compound & system & theory & remark & result \\
\hline
Si(100)-(2×1) surface with every surface dimer terminated by one Br per atom & etch step (*Si)2SiBr2 → the surface without it + SiBr2(g) (SiBr2 leaving; once the site has reacted with 1 HBr), 1.18 nm² slab cell & transition-state theory on r2SCAN+rVV10 & this method missed its lab check on barriers; includes the strain of a crowded layer; the products lie above the transition state & log10 of the rate constant of crossing the barrier in s⁻¹ (25 °C) -17.9; log10 of the rate constant of crossing the barrier in s⁻¹ (250 °C) -4.1; log10 of the rate constant of crossing the barrier in s⁻¹ (600 °C) 3.2 \\
clean silicon (001) surface with a 2×1 reconstruction & reaction C2H2(g) → C2H2* (addition to dangling bonds; one C atom bonds to each site) at the two atoms of one dimer (bare Ge and bare Ge), in-plane supercell area 2.36 nm² & transition-state theory on HSE06-D3(BJ)//r2SCAN+rVV10 & r2SCAN+rVV10 missed its lab check on barriers & log10 of the rate constant of crossing the barrier in s⁻¹ (from the adsorbed state, 800 °C) 10.6; log10 of the rate constant of crossing the barrier in s⁻¹ (from the adsorbed state, 1000 °C) 10.8 \\
α-cristobalite SiO$_2$(101) with single silanols (one OH per surface Si) at 4.9 per nm² & reaction O-GaMe2* + H2O → O-GaMe(OH)* + CH4 (co-reactant's ligand exchange; following O-H* + GaMe3 → O-GaMe2* + CH4; the grafted Ga is bonded to one O and one OH of the surface), in-plane supercell area 1.63 nm² & transition-state theory on HSE06-D3(BJ)//r2SCAN+rVV10 & r2SCAN+rVV10 missed its lab check on barriers & log10 of the rate constant of crossing the barrier in s⁻¹ (from the adsorbed state, 400 °C) 3.0 \\